1. Fm-3m ScAs(100) on Cmc21 ZrGeTe4(010): r2SCAN+rVV10 shortest distance across 2.95 Å, interface dipole 0.04 eV
2. Ir (111)/Sb₂O₃ (100) interface: r2SCAN+rVV10 with HSE06 band edges electron barrier 1.44 eV
3. F-43m BN(110) on Pm-3m RuAl(110): r2SCAN+rVV10 (remark: this method missed its lab check) static permittivity of the film's bulk crystal along the normal 6.94, electronic permittivity of the film's bulk crystal along the normal 4.47
4. film of cubic LaPd₃ (111) on InSe (0001) (P-6m2): r2SCAN+rVV10 (remark: this method failed a lab check: work of separation) work of separation 1.13 J/m²
5. H_i at the TiC(111)/4H-SiC(0001) interface, incorporated dose: 3.05x10^14 at/cm2: DFT (r2SCAN) (remark: a nearly equal site gives another shift; the reference site may not be converged; a lone dopant may differ; an idealized interface; this method failed its lab check on Si and Ge) segregation energy (from the interior of 4H-SiC) -2.69 eV, segregation energy (from the interior of TiC) -0.62 eV, partition energy (inside TiC less inside 4H-SiC) -2.07 eV
6. Co(0001) on BaO-ended BaTiO3(001) (cubic perovskite structure): r2SCAN+rVV10 (remark: the interface didn't stay intact; this method failed a lab check: a work of adhesion's change between two substrates) work of separation 0.88 J/m², work of adhesion (at most twice the metal's surface energy) 0.88 J/m², contact angle 131 degrees
7. cubic YAg (110)/tetragonal WO₃ (001): r2SCAN+rVV10 with HSE06 band edges (remark: this method failed a lab check: a barrier's change between two metals on one substrate) electron barrier -0.85 eV, hole barrier 2.51 eV
8. tetragonal TiAl (110)/cubic MgAl₂O₄ (100): r2SCAN+rVV10 with HSE06 band edges (remark: this method failed a lab check: a barrier's change between two metals on one substrate) electron barrier 2.63 eV, hole barrier 4.64 eV